* SrSn₅Te₆ (C2/m, #12): DFT-PBEsol directionally averaged hole effective mass (harmonic mean) 0.094 m_0, shear modulus (VRH average) 25.29 GPa, Hill Young's modulus E_H 63.76 GPa, Poisson's ratio (Hill) 0.261, aggregate compressional wave velocity V_P 3.542 km s⁻¹
* Rb₂Na₂MgZn₃As₄ (Fmm2, #42): DFT (r2SCAN) (remark: doubtful) directionally averaged hole effective mass (harmonic mean) 0.473 m_0
* InPCl6 (P312): vdW-DF-cx directionally averaged hole effective mass (harmonic mean) 1.740 m_0, shear modulus (VRH average) 7.52 GPa, Hill Young's modulus E_H 19.15 GPa, elastic modulus C11 42.35 GPa, elastic modulus C12 14.36 GPa
* PbCd₂Se₂S (Cm, #8): rev-vdW-DF2 (remark: doubtful) directionally averaged hole effective mass (harmonic mean) 0.934 m_0